Simulation summary

When the 180° domain wall on (010) in polar orthorhombic (Pca21) HfO2 (with the tetragonal pattern reversed and the polar layers shifted by half a cell, strained across the polar axis by 0% along a and +3% along b) is calculated with r²SCAN+rVV10 (remark: not checked against measurements; the cell's two walls differ), the domain-wall energy is 390.9 mJ/m², the DW motion barrier for a uniform one-step displacement of the whole wall, O confined to its cation tetrahedron is 362.7 mJ/m² and the zero-barrier field for whole-wall motion (T = 0 K, oxygen remaining in its tetrahedral cation cage) is 21 MV/cm.

When the 180° domain wall on (010) in polar orthorhombic (Pca21) Hf0.5Zr0.5O2 (with the tetragonal pattern reversed and the polar layers in register, which is locally Pbca, cations ordered in planes that alternate along c, at +2% biaxial strain across the polar axis) is calculated with LDA on r²SCAN+rVV10 geometries (remark: not checked against measurements), the domain-wall energy is -2.5 mJ/m² and the DW motion barrier for a uniform one-step displacement of the whole wall, O confined to its cation tetrahedron is 623.6 mJ/m².

When the 180° domain wall on (010) in polar orthorhombic (Pca21) ZrO2 (with the tetragonal pattern reversed and the polar layers in register, which is locally Pbca, at +2% biaxial strain across the polar axis) is calculated with r²SCAN+rVV10 (remark: not checked against measurements), the domain-wall energy is 25.7 mJ/m², the barrier for the whole wall to move one step with oxygen crossing the cation plane is 208.6 mJ/m², the field that removes the barrier for the whole wall to move at 0 K (with oxygen crossing the cation plane) is 12 MV/cm, the ΔP across the domain wall (oxygen crossing the cation plane) is 139.9 μC/cm2 and the excess thickness due to the domain wall is -4 pm.